Calculated properties

Q: What does BLYP give for the (010) facet of CCoLa [P2_1/c, #14] (9.4 Å thick)?
A: The computed band gap is 0.00 eV.

Task: estimate the HSE12s result for Ba3O9Ta2Ti [P-3m1, #164].
Answer: density of states within about 0.4 eV of the Fermi level 0.212 states/eV per atom

Q: What does r2SCAN meta-GGA give for a Na dopant on a Ca site in CaNiRuSi2 [I-4m2, #119] (site fraction 1/5)?
A: The substitution energy is 1.71 eV.

Task: estimate the HSE06 hybrid DFT result for ORb2S2Zn2 [C2/m, #12].
Answer: computed widest gap near the Fermi level 3.596 eV and computed gap between filled and empty levels 3.596 eV

Q: What does optB88-vdW give for Fe substituting for Pd in PdAl2 [Fm-3m] (1 in 16) (remark: doubtful: it includes the strain energy of another functional's geometry)?
A: The substitution energy is 1.59 eV.

Task: estimate the HSE06 hybrid DFT result for the (010) facet of CdSe4TeZn4 [Imm2, #44] (4.1 Å thick).
Answer: computed band gap 2.38 eV

Task: estimate the r2SCAN meta-GGA result for a 2D sheet of HfSe3Tl2 [P2_1/m, #11] (N = 2 layers).
Answer: ionization energy 4.04 eV

Q: What does DFT-LDA give for quaternary Heusler CoMnRhSn?
A: The density of states within about 0.2 eV of the Fermi level is 0.346 states/eV per atom, the mean Fermi velocity is 5.270 10⁵ m/s, the spin polarisation near the Fermi level is 51.14 % and the largest spin moment on one atom is 3.502 μB.

Q: What does HLE17 give for a Ta dopant on a Nb site (site 1 of 2) in ordered Nb2W2.5Mo0.5 [P4/mmm, #123] (25% Ta-doped)?
A: The density of states within about 0.4 eV of the Fermi level is 0.608 states/eV per atom.

Q: What does DFT (PBEsol) give for AgCuP6Si4 [Cm, #8]?
A: The transverse speed of sound in a polycrystal is 3.689 km/s and the elastic Debye temperature is 464.3 K.

Task: estimate the r2SCAN meta-GGA result for the (100) facet of Hg2Te3Zn [I-4m2, #119] (11.2 Å thick).
Answer: computed smallest direct gap 0.928 eV

Task: estimate the AM05 result for Al2Nb2Ti3 [R-3m, #166].
Answer: density of states within about 0.2 eV of the Fermi level 1.181 states/eV per atom